Simulation summary

rocksalt lanthanum phosphide by r2SCAN+rVV10 => phonon free energy at 50 K 30 meV atom⁻¹, phonon free energy at 100 K 26 meV atom⁻¹, phonon free energy at 200 K 7 meV atom⁻¹, phonon free energy at 298 K -22 meV atom⁻¹, phonon free energy at 600 K -157 meV atom⁻¹, phonon free energy at 1000 K -395 meV atom⁻¹
Re2La3O10 in C2/m by r²SCAN => phonon free energy at 50 K 62 meV atom⁻¹, phonon free energy at 100 K 60 meV atom⁻¹, phonon free energy at 200 K 49 meV atom⁻¹, phonon free energy at 298 K 31 meV atom⁻¹, phonon free energy at 600 K -63 meV atom⁻¹, phonon free energy at 1000 K -243 meV atom⁻¹
Ga4Ir4Sr3 in I-43m by r²SCAN => phonon free energy at 50 K 24 meV atom⁻¹, phonon free energy at 100 K 18 meV atom⁻¹, phonon free energy at 200 K -6 meV atom⁻¹, phonon free energy at 298 K -41 meV atom⁻¹, phonon free energy at 600 K -194 meV atom⁻¹, phonon free energy at 1000 K -456 meV atom⁻¹
BaCdSbF in P4/nmm by r2SCAN+rVV10 => phonon free energy at 50 K 22 meV atom⁻¹, phonon free energy at 100 K 15 meV atom⁻¹, phonon free energy at 200 K -11 meV atom⁻¹, phonon free energy at 298 K -49 meV atom⁻¹, phonon free energy at 600 K -209 meV atom⁻¹, phonon free energy at 1000 K -481 meV atom⁻¹
CoSrAs2O7 in P21/c by r2SCAN+U => phonon free energy at 50 K 71 meV atom⁻¹, phonon free energy at 100 K 69 meV atom⁻¹, phonon free energy at 200 K 59 meV atom⁻¹, phonon free energy at 298 K 41 meV atom⁻¹, phonon free energy at 600 K -49 meV atom⁻¹, phonon free energy at 1000 K -222 meV atom⁻¹
rocksalt silver chloride in Fm-3m by r²SCAN => phonon free energy at 50 K 16 meV atom⁻¹, phonon free energy at 100 K 7 meV atom⁻¹, phonon free energy at 200 K -25 meV atom⁻¹, phonon free energy at 298 K -69 meV atom⁻¹, phonon free energy at 600 K -249 meV atom⁻¹, phonon free energy at 1000 K -547 meV atom⁻¹
L12 ScPd3 in Pm-3m by r²SCAN => phonon free energy at 50 K 27 meV atom⁻¹, phonon free energy at 100 K 22 meV atom⁻¹, phonon free energy at 200 K 2 meV atom⁻¹, phonon free energy at 298 K -30 meV atom⁻¹, phonon free energy at 600 K -172 meV atom⁻¹, phonon free energy at 1000 K -419 meV atom⁻¹
RhAgTeO6 in P-31c by r²SCAN => phonon free energy at 50 K 65 meV atom⁻¹, phonon free energy at 100 K 64 meV atom⁻¹, phonon free energy at 200 K 54 meV atom⁻¹, phonon free energy at 298 K 37 meV atom⁻¹, phonon free energy at 600 K -52 meV atom⁻¹, phonon free energy at 1000 K -225 meV atom⁻¹